{"formula": "gaseous isopropoxodimethylindium (InMe2(OiPr))", "case": "In atom (bonded to O and 2 C), isolated molecule", "xc": "r2SCAN+rVV10", "bond length In-O [Å]": 2.02, "shortest bond length In-C [Å]": 2.14, "longest bond length In-C [Å]": 2.15}